DFT results

Al1 Ga1 In1 P3 (space group P3m1), +1.2% shear deformation between [1-100] and [0001]
functional: GLLB-SC
conduction-band effective mass: 0.14 mₑ